DFT results

* CCHCHCHC(a) → CCHCHCC(a) + H(a) on the Ru(10-15) facet: harmonic transition-state theory on RPBE//rev-vdW-DF2 200 °C forward rate constant, log10(k/s⁻¹) 4.6, 300 °C forward rate constant, log10(k/s⁻¹) 6.1, 400 °C forward rate constant, log10(k/s⁻¹) 7.2, log10 k_b (s⁻¹ per site, unit coverages) at 300 °C 6.5
* BCl₃(a) → BCl₂(a) + Cl(a) on the Mo(321) facet: harmonic transition-state theory on rev-vdW-DF2 (remark: this method missed its lab check on barriers; a reactant or product has no intact minimum) 200 °C forward rate constant, log10(k/s⁻¹) 12.5, 300 °C forward rate constant, log10(k/s⁻¹) 12.5, 400 °C forward rate constant, log10(k/s⁻¹) 12.5, log10 of the reactive uptake coefficient per gas-surface collision at T = 300 °C 0.0